elemental silicon-I, B–vacancy pair (V_Si–B_Si), charge 0, spin 1/2, about Cs symmetry, nucleus: Si with 4 Si at 2.36 Å, 5.89 Å from the atom with the most spin
functional: PBEsol on HSE06 geometries
remark: the isotropic part lacks core polarization
isotropic hyperfine interaction with the ²⁹Si nucleus: -13.7 MHz
²⁹Si dipolar hyperfine coupling T (A∥ = a_iso + 2T): -1.19 MHz